| crystal | space group | functional | DOS within ~0.2 eV of EF [states/eV per atom] |
|---|---|---|---|
| BaNa2La | P4/mmm | LDA | 1.307 |